Calculations on the gas-phase dissociative ionization e⁻ + Me2O → CH2OMe + H⁺ + 2 e⁻ (parent molecule: dimethyl ether) with r2SCAN-D4//ωB97X-D3(BJ) yield a thermodynamic threshold energy at 0 K of 17.47 eV.